{"compound": "B2 FeCo", "system": "point defect Ru_Co, 1/16 substitution", "method": "PBEsol", "substitution energy [eV]": 0.74}
{"compound": "Al6Cu3NiCo2", "space_group": "Cm, monoclinic", "system": "point defect Zn_Cu (site 2 of 3), 1/9 substitution", "method": "BEEF-vdW", "remark": "doubtful: it includes the strain energy of another functional's geometry", "substitution energy [eV]": 0.75}
{"compound": "δ′-Ti2N", "system": "point defect Nb_Ti, 1/20 substitution", "method": "PET-MAD-S 1.6 (machine-learned potential)", "substitution energy [eV]": 0.69}
{"compound": "B20 AlPd", "system": "point defect Zn_Al, 1/16 substitution", "method": "SevenNet-0 (machine-learned potential)", "substitution energy [eV]": 0.68}
{"compound": "AlZn2Sr4Si5", "space_group": "P-6m2, hexagonal", "system": "point defect Ag_Zn, 1/6 substitution", "method": "PET-MAD-S 1.6 (machine-learned potential)", "remark": "doubtful: the cells may differ in a second way, such as a distortion that only some of them made, so their differences needn't come from the stated change", "substitution energy [eV]": 0.40}
{"compound": "AlTa4Ge", "space_group": "I422, tetragonal", "system": "point defect Bi_Ge, 1/4 substitution", "method": "BEEF-vdW", "remark": "doubtful: it includes the strain energy of another functional's geometry", "substitution energy [eV]": 3.71}
{"compound": "RhPdBi4", "space_group": "P4/mmm", "system": "Pb substituting for Bi, 1 in 16", "method": "PET-OMat-S (machine-learned potential)", "substitution energy [eV]": 0.22}
{"compound": "PtN2", "space_group": "Pa-3", "system": "Lu substituting for Pt, 1 in 8", "method": "r2SCAN", "substitution energy [eV]": -2.08}
{"compound": "Rb2Cu2HfTe4", "space_group": "C222", "system": "Bi substituting for Te, 1 in 16", "method": "r2SCAN+D3(BJ)-ATM", "remark": "doubtful: it includes the strain energy of another functional's geometry", "substitution energy [eV]": 2.04}
{"compound": "Ga2ZnAuSc4", "space_group": "R-3m, rhombohedral", "system": "point defect Cu_Zn, 1/4 substitution", "method": "r2SCAN", "substitution energy [eV]": 0.24}
{"compound": "W7Ta", "space_group": "P-4m2, tetragonal", "system": "point defect Zr_Ta, 1/4 substitution", "method": "N12", "remark": "doubtful: it includes the strain energy of another functional's geometry", "substitution energy [eV]": 0.67}
{"compound": "Fe5B2Si", "space_group": "I4/mcm", "system": "Pt substituting for Si, 1 in 4", "method": "MACE-MPA-0 (machine-learned potential)", "substitution energy [eV]": 2.40}